We ran r2SCAN + defect scattering theory on silver at a substitutional site in iridium (Fm$\bar{3}$m, #225) and found that its dρ_0/dc (c → 0) is 3.33 μΩ cm per at.%.
When interstitial cobalt in cobalt disilicide (Fm$\bar{3}$m, #225) is calculated with LAK + defect scattering theory (remark: not checked against measurements), the dρ_0/dc (c → 0) is 4.97 μΩ cm per at.%.